| crystal | space group | system | method | work function [eV] |
|---|---|---|---|---|
| GdCu | Pm-3m | (111) surface, ending in Cu over Gd | r²SCAN | 3.26 |
| Y-Co-In compound Y8CoIn3 | No. 186 | (0001)-oriented surface, top layer 3 Y, then Y | r²SCAN | 2.85 |
| Nb3Cr3N (niobium chromium nitride) | No. 227 | (100)-oriented surface, top layer Cr2N2, then 2 Cr | r²SCAN | 3.87 |
| (0001) NiAs-type IrSn surface | No. 194 | top layer Ir, then Sn | r²SCAN | 3.89 |
| YFeCo3B (yttrium iron cobalt boride) | No. 191 | (0001)-oriented surface, top layer 3 Co, then YB2 | r²SCAN | 4.67 |
| Gd2V2O7 (gadolinium vanadium oxide) | No. 227 | (331)-oriented surface, top layer 2 O, then O | r²SCAN | 3.51 |
| CaNi2P2 (calcium nickel phosphide) | No. 139 | (001)-oriented surface, top layer half a plane of Ca, then P | r²SCAN | 2.49 |
| La-Au compound La2Au | No. 62 | (101)-oriented surface, top layer Au, then La | r²SCAN | 2.85 |
| Sc9Ga3O2 | P-3m1 | (10-10) surface, ending in 2 Sc over ScGaO, 2 Sc and ScGaO | r²SCAN | 3.31 |
| Pr2Zn6Ge3 (praseodymium zinc germanide) | No. 189 | (11-21)-oriented surface, top layer Zn, then Ge | r²SCAN | 4.33 |
| (0001) Zr3CN2 surface | No. 164 | top layer Zr, then C | r²SCAN | 4.43 |
| Sc3AlO (scandium aluminum oxide) | No. 221 | (100)-oriented surface, top layer ScAl, then Sc2O | r²SCAN | 3.23 |
| W17O47 | P2/m | (001) surface, ending in W over O and O | r²SCAN | 5.16 |
| GdFe2Si2 (gadolinium iron silicide) | No. 139 | (101)-oriented surface, top layer Fe, then Si | r²SCAN | 4.42 |
| LaPt4Ge12 (lanthanum platinum germanide) | No. 204 | (211)-oriented surface, top layer Ge, then Ge and LaPt2 | r²SCAN | 4.19 |
| Y-Ag-Zn compound YAg2Zn3 | No. 191 | (10-10)-oriented surface, top layer Ag, then 2 Zn | r²SCAN | 3.90 |